Simulation summary

Calculations on a (11-20) slab of rhombohedral Ti2RhN [R-3m] (8.7 Å slab) with hybrid DFT (HSE06) yield a WF of 3.5 eV.
With DFT (PBEsol), we obtain for a (010) slab of monoclinic Ta3TiC3Si [Cm] (6.1 Å slab) a WF of 4.0 eV.
With DFT (PBEsol), we obtain for a (11-20) slab of hexagonal ordered W0.75Mo0.25C [P-6m2] (7.2 Å slab) a WF of 4.6 eV.
Calculations on a (11-20) slab of hexagonal ScZrSnC [P63mc] (6.7 Å slab) with hybrid DFT (HSE06) yield a WF of 3.1 eV.
Calculations on a (001) slab of monoclinic Pd2Ag5 [C2/c] (3.7 Å slab) with hybrid DFT (HSE06) (remark: doubtful) yield a WF of 4.0 eV.
With hybrid DFT (HSE06), we obtain for a (001) film of HfCrP (about 8 Å thick, with Zr for the outermost Hf) a WF of 3.7 eV.
Calculations on a (010) slab of monoclinic La2Ni2Ga [C2/c] (11.0 Å slab) with vdW-DF-C09 yield a WF of 2.4 eV.
Calculations on a (100) slab of tetragonal CaCoSi [P4/nmm] (9.7 Å slab) with hybrid DFT (HSE06) yield a WF of 3.4 eV.
Calculations on the (0001) surface of Pt3In [P63/mmc] (11.5 Å film) with r²SCAN+rVV10 yield a WF of 5.2 eV.
Calculations on a (110) slab of tetragonal Ta2Nb2CrN5 [I4mm] (6.5 Å slab) with BEEF-vdW (remark: not the ground state; doubtful: the cell's symmetry or starting geometry may have kept it from a lower structure) yield a WF of 3.3 eV.
With DFT (r2SCAN), we obtain for the (110) surface of MoNi2Al [P4/mmm] (5.7 Å film) a WF of 4.6 eV.
Calculations on a (10-10) slab of hexagonal CaAg2In [P63/mmc] (12.3 Å slab) with DFT (PBEsol) yield a WF of 3.4 eV.
Calculations on a (100) slab of monoclinic Ag5Al6 [C2/m] (9.3 Å slab) with DFT (r2SCAN) yield a WF of 4.1 eV.
With DFT (PBEsol), we obtain for a (110) slab of orthorhombic Ni2VP3 [Pmc21] (9.0 Å slab) a WF of 5.2 eV.
With TM, we obtain for a (100) slab of tetragonal Sr2Pd2Ag [P4/mbm] (18.5 Å slab) a WF of 2.5 eV.
Calculations on a (010) slab of monoclinic Y2FeC2 [C2/m] (10.0 Å slab) with DFT (r2SCAN) yield a WF of 3.5 eV.
With hybrid DFT (HSE06), we obtain for a (100) slab of monoclinic SrPdIn4 [P21/m] (4.4 Å slab) a WF of 3.6 eV.
Calculations on a (100) slab of orthorhombic Fe3Ni2 [Pmna] (4.0 Å slab) with hybrid DFT (HSE06) (remark: doubtful: the cells may be in different spin or electronic states, so their differences needn't come from the stated change) yield a WF of 4.3 eV.
With r²SCAN+rVV10, we obtain for a (10-10) slab of hexagonal TaWCo4 [P63mc] (12.1 Å slab) a WF of 4.5 eV.
With DFT (PBEsol), we obtain for a (100) slab of monoclinic Fe7Ga3 [C2/m] (12.7 Å slab) a WF of 4.4 eV.
With vdW-DF, we obtain for a sheet of WSeTe [C2/m] (4 layers) a WF of 4.8 eV.
Calculations on a (110) slab of tetragonal La5CS4 [I4/m] (19.3 Å slab) with r²SCAN+SOC yield a WF of 2.3 eV.
With DFT (PBEsol), we obtain for a (100) slab of tetragonal ScPd7Ga2 [I4/mmm] (4.0 Å slab) a WF of 4.6 eV.
Calculations on the (110) surface of rock-salt TmAs [Fm-3m] (6.1 Å film) with PBEsol+SOC yield a WF of 3.9 eV.
With DFT (PBEsol), we obtain for a (110) slab of tetragonal Ti2TaGe [P4/mmm] (4.7 Å slab) a WF of 4.5 eV.
Calculations on a (110) slab of tetragonal TaPt8 [I4/mmm] (5.9 Å slab) with DFT (PBEsol) yield a WF of 5.5 eV.
With DFT (r2SCAN), we obtain for a (010) slab of orthorhombic FeCo5 [Cmmm] (5.3 Å slab) a WF of 4.5 eV.
Calculations on a (101) slab of tetragonal Zr4ZnGa [P4/mcc] (6.1 Å slab) with r²SCAN+SOC yield a WF of 3.6 eV.
With BLYP, we obtain for a (101) slab of tetragonal HfTa2Al2 [P4/mbm] (10.8 Å slab) a WF of 3.2 eV.
Calculations on a (100)-cut slab of La2Ru2Ga2C (≈13-Å-thick layer, indices in the ordered crystal's lattice basis) with hybrid DFT (HSE06) yield a WF of 3.6 eV.
Calculations on the (110) surface of TiNbO4 [I41md] (7.1 Å film) with DFT (PBEsol) yield a WF of 4.5 eV.
Calculations on a (101) slab of tetragonal La2Rh2Pd [P4/mbm] (6.9 Å slab) with DFT (PBEsol) yield a WF of 2.9 eV.